Relaxed structures from a DFT study of SiMe3Cl adsorbed on Ge(111), with one H on each top Ge atom

They can include metastable forms and reference structures, such as a clean host or a free molecule. Learned potentials proposed many of the starting structures, and made any amorphous part.

A slab (C3ClGe54H27Si), relaxed in r2SCAN+rVV10 with the first 27 atoms held:
86
Lattice="11.9997 0 0 -5.9999 10.3921 0 0 0 31" pbc="T T F"
H 0 0 5
H 4 0 5
H 8 0 5
H -2 3.464 5
H 2 3.464 5
H 6 3.464 5
H -4 6.928 5
H 0 6.928 5
H 4 6.928 5
Ge 0 0 6.541
Ge 4 0 6.541
Ge 8 0 6.541
Ge -2 3.464 6.541
Ge 2 3.464 6.541
Ge 6 3.464 6.541
Ge -4 6.928 6.541
Ge 0 6.928 6.541
Ge 4 6.928 6.541
Ge 0 2.309 7.358
Ge 4 2.309 7.358
Ge 8 2.309 7.358
Ge -2 5.773 7.358
Ge 2 5.773 7.358
Ge 6 5.773 7.358
Ge -4 9.237 7.358
Ge 0 9.237 7.358
Ge 4 9.237 7.358
Ge 0.001 2.308 9.789
Ge 4.003 2.308 9.794
Ge 8.001 2.308 9.794
Ge -1.999 5.772 9.794
Ge 2.003 5.774 9.795
Ge 6.002 5.772 9.795
Ge -3.998 9.234 9.794
Ge 0.004 9.235 9.797
Ge 4.001 9.234 9.795
Ge 2.001 1.154 10.601
Ge 6.004 1.152 10.614
Ge 10.004 1.153 10.605
Ge 0.004 4.615 10.604
Ge 4.003 4.617 10.613
Ge 8.003 4.617 10.613
Ge -1.996 8.08 10.614
Ge 2.004 8.08 10.62
Ge 6.003 8.08 10.613
Ge 1.997 1.156 13.036
Ge 10.005 1.153 13.041
Ge 0.004 4.614 13.04
Ge 6.007 1.152 13.056
Ge 4.004 4.618 13.053
Ge 8.004 4.616 13.053
Ge -1.994 8.077 13.056
Ge 2.005 8.079 13.063
Ge 6.002 8.079 13.053
Ge 3.995 0.003 13.816
Ge 8.013 -0.001 13.834
Ge -1.992 3.459 13.829
Ge 2.004 3.461 13.828
Ge 6.005 3.461 13.837
Ge -3.995 6.925 13.837
Ge 0.007 6.915 13.833
Ge 4.006 6.924 13.844
Ge -5.995 10.39 13.828
H 0.011 0.004 15.371
H 3.961 0.023 15.357
H 8.044 0.013 15.371
H -1.985 3.456 15.371
H 2.001 3.452 15.371
H 6.008 3.46 15.38
H -3.993 6.922 15.38
H 0.011 6.881 15.371
H 4.015 6.919 15.385
H 5.985 0.668 16.597
H -1.589 8.336 16.582
Cl 1.617 8.299 17.584
C 5.975 0.633 17.687
C -1.566 8.35 17.673
H 6.867 1.149 18.048
H 5.098 1.188 18.031
H -1.564 7.316 18.022
H -2.487 8.826 18.02
Si -0.081 9.273 18.308
C 0.005 9.211 20.164
H 0.021 8.181 20.523
H 0.902 9.711 20.533
H -0.864 9.709 20.602

A slab (C3ClGe54H27Si), relaxed in r2SCAN+rVV10 with the first 27 atoms held:
86
Lattice="11.9997 0 0 -5.9999 10.3921 0 0 0 31" pbc="T T F"
H 0 0 5
H 4 0 5
H 8 0 5
H -2 3.464 5
H 2 3.464 5
H 6 3.464 5
H -4 6.928 5
H 0 6.928 5
H 4 6.928 5
Ge 0 0 6.541
Ge 4 0 6.541
Ge 8 0 6.541
Ge -2 3.464 6.541
Ge 2 3.464 6.541
Ge 6 3.464 6.541
Ge -4 6.928 6.541
Ge 0 6.928 6.541
Ge 4 6.928 6.541
Ge 0 2.309 7.358
Ge 4 2.309 7.358
Ge 8 2.309 7.358
Ge -2 5.773 7.358
Ge 2 5.773 7.358
Ge 6 5.773 7.358
Ge -4 9.237 7.358
Ge 0 9.237 7.358
Ge 4 9.237 7.358
Ge 0.005 2.307 9.796
Ge 4 2.306 9.796
Ge 8.002 2.31 9.792
Ge -1.999 5.772 9.793
Ge 2.002 5.773 9.794
Ge 6.004 5.772 9.793
Ge -3.998 9.239 9.797
Ge 0.002 9.236 9.794
Ge 4.003 9.236 9.794
Ge 2.004 1.153 10.629
Ge 6.005 1.154 10.607
Ge 10.002 1.154 10.607
Ge 0.002 4.617 10.606
Ge 4.006 4.617 10.606
Ge 8.004 4.617 10.613
Ge -1.997 8.08 10.611
Ge 2.004 8.081 10.612
Ge 6.005 8.08 10.611
Ge 6.006 1.152 13.044
Ge 10.005 1.152 13.044
Ge 0.001 4.619 13.044
Ge 4.01 4.619 13.044
Ge -1.996 8.079 13.05
Ge 6.007 8.079 13.05
Ge 2.006 1.148 13.078
Ge 8.005 4.619 13.053
Ge 2.006 8.08 13.052
Ge -1.994 3.459 13.831
Ge 2.007 3.474 13.822
Ge 6.007 3.459 13.831
Ge -3.993 6.926 13.841
Ge 0.006 6.925 13.832
Ge 4.008 6.925 13.832
Ge -1.982 10.383 13.837
Ge 2.007 10.391 13.829
Ge 5.996 10.383 13.837
H 8.009 0.002 15.372
H -1.986 3.456 15.374
H 2.01 3.522 15.363
H 6.004 3.455 15.374
H -3.991 6.922 15.381
H 0.007 6.918 15.375
H 4.011 6.918 15.375
H -1.942 10.362 15.374
H 5.961 10.362 15.374
H 0.447 2.082 16.617
H 3.579 2.073 16.621
Cl -3.998 9.648 17.554
C 0.469 2.043 17.708
C 3.553 2.034 17.712
H -0.427 1.518 18.043
H 4.446 1.504 18.049
H 0.423 3.07 18.08
H 3.605 3.061 18.084
Si 2.008 1.198 18.32
C 2.005 1.048 20.173
H 1.119 0.514 20.522
H 2.885 0.508 20.525
H 2.008 2.038 20.636

A slab (C3ClGe54H27Si), relaxed in r2SCAN+rVV10 with the first 27 atoms held:
86
Lattice="11.9997 0 0 -5.9999 10.3921 0 0 0 31" pbc="T T F"
H 0 0 5
H 4 0 5
H 8 0 5
H -2 3.464 5
H 2 3.464 5
H 6 3.464 5
H -4 6.928 5
H 0 6.928 5
H 4 6.928 5
Ge 0 0 6.541
Ge 4 0 6.541
Ge 8 0 6.541
Ge -2 3.464 6.541
Ge 2 3.464 6.541
Ge 6 3.464 6.541
Ge -4 6.928 6.541
Ge 0 6.928 6.541
Ge 4 6.928 6.541
Ge 0 2.309 7.358
Ge 4 2.309 7.358
Ge 8 2.309 7.358
Ge -2 5.773 7.358
Ge 2 5.773 7.358
Ge 6 5.773 7.358
Ge -4 9.237 7.358
Ge 0 9.237 7.358
Ge 4 9.237 7.358
Ge 0.004 2.308 9.793
Ge 4 2.308 9.793
Ge 8.002 2.307 9.794
Ge -1.997 5.771 9.795
Ge 2.002 5.771 9.794
Ge 6.002 5.771 9.795
Ge -3.998 9.235 9.795
Ge 0.004 9.234 9.795
Ge 4.001 9.234 9.795
Ge 2.004 1.151 10.613
Ge 6 1.153 10.604
Ge 10.007 1.152 10.605
Ge 0.004 4.615 10.612
Ge 4.003 4.616 10.612
Ge 8.004 4.616 10.611
Ge -1.996 8.08 10.612
Ge 2.004 8.076 10.616
Ge 6.003 8.08 10.612
Ge 6.002 1.152 13.041
Ge 10.008 1.152 13.042
Ge 2.005 1.15 13.053
Ge 0.006 4.617 13.053
Ge 4.004 4.617 13.053
Ge 8.005 4.615 13.052
Ge -1.992 8.077 13.052
Ge 2.006 8.072 13.057
Ge 6.003 8.077 13.052
Ge -1.993 3.458 13.831
Ge 2.007 3.459 13.835
Ge 6.006 3.458 13.831
Ge -3.993 6.924 13.834
Ge 0.005 6.922 13.843
Ge 4.008 6.922 13.843
Ge -5.994 10.386 13.833
Ge -1.992 10.386 13.833
Ge 2.006 10.388 13.803
H 8.007 0 15.338
H -1.993 3.452 15.375
H 2.009 3.458 15.378
H 6.011 3.451 15.375
H -3.991 6.921 15.376
H 0.001 6.916 15.383
H 4.018 6.916 15.383
H -5.997 10.387 15.376
H -1.985 10.387 15.376
H 6.434 0.934 16.825
H 9.572 0.937 16.823
Cl 2.007 8.425 17.568
C 6.459 0.802 17.908
C 9.547 0.807 17.907
H 5.568 0.243 18.2
H 10.44 0.253 18.2
H 6.403 1.793 18.367
H 9.598 1.799 18.364
Si 2.005 10.316 18.455
C 2.007 10.046 20.295
H 1.126 9.484 20.61
H 2.892 9.49 20.609
H 8.004 0.612 20.821

A slab (C3ClGe54H27Si), relaxed in r2SCAN+rVV10 with the first 27 atoms held:
86
Lattice="11.9997 0 0 -5.9999 10.3921 0 0 0 31" pbc="T T F"
H 0 0 5
H 4 0 5
H 8 0 5
H -2 3.464 5
H 2 3.464 5
H 6 3.464 5
H -4 6.928 5
H 0 6.928 5
H 4 6.928 5
Ge 0 0 6.541
Ge 4 0 6.541
Ge 8 0 6.541
Ge -2 3.464 6.541
Ge 2 3.464 6.541
Ge 6 3.464 6.541
Ge -4 6.928 6.541
Ge 0 6.928 6.541
Ge 4 6.928 6.541
Ge 0 2.309 7.358
Ge 4 2.309 7.358
Ge 8 2.309 7.358
Ge -2 5.773 7.358
Ge 2 5.773 7.358
Ge 6 5.773 7.358
Ge -4 9.237 7.358
Ge 0 9.237 7.358
Ge 4 9.237 7.358
Ge 0.002 2.309 9.795
Ge 4.002 2.308 9.795
Ge 8.002 2.307 9.793
Ge -1.997 5.772 9.795
Ge 2.001 5.771 9.795
Ge 6.002 5.771 9.794
Ge -3.997 9.236 9.794
Ge 0.003 9.237 9.793
Ge 4 9.237 9.792
Ge 2.003 1.152 10.613
Ge 6.003 1.153 10.612
Ge 10.003 1.152 10.611
Ge 0.003 4.617 10.616
Ge 4.003 4.617 10.613
Ge 8.004 4.613 10.608
Ge -1.994 8.081 10.61
Ge 2.003 8.08 10.611
Ge 6 8.082 10.604
Ge 8.007 4.611 13.047
Ge -1.991 8.08 13.049
Ge 6.001 8.081 13.041
Ge 2.005 1.152 13.054
Ge 6.005 1.153 13.053
Ge 10.004 1.155 13.051
Ge 0.003 4.617 13.057
Ge 4.004 4.615 13.053
Ge 2.001 8.079 13.051
Ge -1.994 3.46 13.842
Ge 2.005 3.461 13.837
Ge 6.008 3.462 13.835
Ge -3.996 6.924 13.804
Ge 0.006 6.924 13.843
Ge 4.005 6.926 13.83
Ge -5.996 10.387 13.831
Ge -1.993 10.388 13.835
Ge 2.007 10.388 13.833
H 8.003 6.919 15.339
H 2.01 3.458 15.379
H 6.013 3.463 15.378
H 10.004 3.453 15.382
H 0.01 6.929 15.383
H 4.009 6.929 15.373
H -1.989 10.387 15.377
H 2.01 10.386 15.376
H 6.004 10.381 15.374
H 6.308 6.191 16.838
H -4.008 8.823 16.765
Cl -2.421 5.965 17.645
C 6.409 6.184 17.925
C -3.919 8.775 17.852
H -2.968 9.234 18.132
H 6.385 5.145 18.258
H 5.54 6.696 18.346
H -4.725 9.376 18.281
Si -4.022 7.023 18.468
C -3.821 6.948 20.315
H -2.878 7.401 20.626
H 8.167 5.916 20.669
H 7.365 7.485 20.81
